DFT results

Task: estimate the DFT-PBEsol result for a (110)-oriented MgFeRhPt surface (F-43m) (6.4 Å film).
Answer: vacuum work function 4.5 eV

Task: estimate the DFT-HSE06 result for a (11-20)-oriented Ca2LaBiO6 surface (R-3) (12.0 Å film).
Answer: calculated lowest direct bandgap 3.321 eV

Q: What does DFT (LDA) give for Ni3In (Pm-3m)?
A: The density of electronic states g(E) within roughly 0.4 eV on either side of the Fermi level is 1.240 states/eV per atom, the degree of spin polarisation around E_F is -19.45 % and the largest atomic spin magnetic moment is 0.194 μB.

Q: What does WC give for Ca substituting for Sr (site 2 of 2) in Sr2ZnAl3 (Cm) (1 in 8) (remark: doubtful: it includes the strain energy of another functional's geometry)?
A: The energy of substitution is 0.0 eV.

Task: estimate the DFT-HSE06 result for a (10-10)-oriented Ti6PtGe2 surface (P-62m) (18.6 Å film) (remark: doubtful: it includes the strain energy of another functional's geometry).
Answer: surface energy γ 2.3 J m⁻²

Q: What does DFT-HSE06 give for cadmium incorporated on the zinc sublattice in ordered Zn2Sn0.5Ge0.5O4 (I-4m2) (1 in 8)?
A: The calculated largest E_g near the Fermi energy is 2.543 eV and the calculated energy gap between occupied and unoccupied states is 2.543 eV.

Q: What does SevenNet-0 (machine-learned potential) give for Sc3MnAl3Si2 (P-62m) (remark: not the ground state)?
A: The cell volume per atom is 17 Å³/atom.

Q: What does DFT-PBEsol give for Li substituting for Ga in V2GaC (P63/mmc) (1 in 8)?
A: The energy of substitution is 1.2 eV.

Q: What does DFT-r2SCAN give for a (11-20)-oriented Ta3Ru4Al surface (R-3m) (10.9 Å film)?
A: The vacuum work function is 4.7 eV.

Task: estimate the OFR2 result for a neutral Y-on-In antisite (site 2 of 2) in LaYIn6 (P-6m2) (24-atom cell, from the pure elements) (remark: doubtful: it includes the strain energy of another functional's geometry).
Answer: E_form 0.0 eV

Q: What does DFT-PBEsol give for antimony incorporated on the tin sublattice in Sn2GeTe4 (P-1) (1 in 10)?
A: The density of electronic states g(E) within roughly 0.4 eV on either side of the Fermi level is 0.376 states/eV per atom.

Q: What does DFT-r2SCAN give for a (100)-oriented BaMnFeP2 surface (I-4m2) (3.8 Å film)?
A: The vacuum work function is 3.8 eV.